DFT-r2SCAN run on Gd3Rh2Tl3 (space group P-62m) finished: bulk modulus = 79 GPa
r2SCAN, harmonic run on In3Al5O12 (space group Ia-3d) finished: lowest optical phonon at Γ (negative if imaginary) by r2SCAN = 94 cm⁻¹, highest phonon at Γ without the LO shift by r2SCAN = 901 cm⁻¹, lowest phonon among the waves that double the cell (negative if imaginary) by r2SCAN = 89 cm⁻¹, most imaginary phonon (negative, or 0 if there is none) by r2SCAN = 0 cm⁻¹, top of the phonon spectrum by r2SCAN = 901 cm⁻¹, mean phonon frequency by r2SCAN = 426 cm⁻¹
r2SCAN+rVV10 run on As10 Br18 Hg19 (space group P1̄), neutral Br vacancy finished: change of the net moment by a vacancy = 0.00 μB
r2SCAN+rVV10 run on zircon-type HfSiO₄(310) surface finished: surface energy = 1.62 J/m²
r2SCAN+rVV10 run on Cu1 Li1 Te1 (space group P4/nmm) finished: magnetic moment = 0.00 μB per atom
DFT-r2SCAN run on CoCu3Al4 (space group P4/mmm) (remark: the magnetic order is undecided) finished: largest atomic moment = 0.88 μB, magnetisation = 0.00 T, size of the spin polarisation at Fermi level = 0.00 %, lead of parallel spins over the best other order = -7 meV per magnetic atom
r2SCAN, against HSE06's band edges run on brookite (TiO₂), Co dopant on a Ti site finished: defect's donor level, below the conduction-band bottom = 2.93 eV, defect's acceptor level, above the valence-band top = 1.46 eV, defect's deepest level, from the nearer band edge = 1.46 eV
r2SCANh run on Ca1 S32 Y16 Zn7 (space group P4̄3m) finished: calculated band gap = 2.00 eV
HSE06+MBD-FI (on r2SCAN+D4's structures) run on Ge4 Se9 (space group Pca2₁), scheme: MBD-FI, parts: layers finished: exfoliation energy in HSE06+MBD-FI = 9.0 meV/Å²
DFT-r2SCAN run on In5 Sb3 Sn1 Te1 (space group P1), neutral In vacancy, at the In-rich extreme finished: formation energy = 2.25 eV
DFT-r2SCAN run on As3 Fe2 Ti4 (space group Amm2) finished: elongation of the equilibrium shape = 1.02, flatness of the equilibrium shape = 1.11, mean surface energy of the equilibrium shape = 1.571 J/m², formation energy of a 5 nm particle = -0.574 eV per atom, sphericity of the equilibrium shape = 0.95
r2SCAN+rVV10 run on chalcopyrite ZnSiAs₂ finished: density = 4.75 g/cm³, energy above competing phases = -111 meV/atom, cohesive energy = 3.42 eV/atom; vs experiment: density = 4.7 g/cm³ (chalcopyrite)
G₀W₀@r2SCAN (with r2SCAN's spin-orbit coupling added) run on GeIrSe (space group P21) finished: calculated least direct gap by G0W0 with spin-orbit coupling = 1.17 eV, calculated excess of the least direct gap over the band gap by G0W0 with spin-orbit coupling = 0.00 eV
HSE06+D3 run on Be1 Te1 (space group F4̄3m) finished: calculated least direct gap = 4.42 eV, density = 5.33 g/cm³; vs experiment: smallest direct gap = 4.1 eV (zinc blende, 300 K, optical reflection), density = 5.09 g/cm³
r2SCAN+rVV10 run on Sb2 Si1 Zn1 (space group I4̄2d) finished: volume = 27.1 Å³ per atom
DFT-r2SCAN run on F8 Na2 Zn3 (space group C2/m) finished: density = 3.91 g/cm³, energy above competing phases = 20 meV/atom, cohesive energy = 3.75 eV/atom